DFT results

r2SCAN, Reuss's bound at 300 K gives Ba2ScSbO6 (Fm-3m) a r2SCAN Reuss-averaged bulk modulus at 300 K of 147.1 GPa.
r2SCAN, Reuss's bound at 300 K predicts that Dy8CP6 (Fm-3m) has a r2SCAN Reuss-averaged bulk modulus at 300 K of 84.4 GPa.
r2SCAN, Reuss's bound at 300 K predicts that orthorhombic ordered Sr₀.₅Ca₀.₅ZrO₃ (Pmc2₁, no. 26) has a r2SCAN Reuss-averaged bulk modulus at 300 K of 154.2 GPa.
r2SCAN+rVV10, Reuss's bound at 300 K predicts that Fe3RuS8 (P2/m) has a r2SCAN Reuss-averaged bulk modulus at 300 K of 156.8 GPa.